Computed values

formula, symmetry, method, hole effective mass mh* harmonically averaged over directions [m₀]
ordered In₀.₅Ga₀.₅S, "P-6m2, hexagonal", r²SCAN+D4, 0.406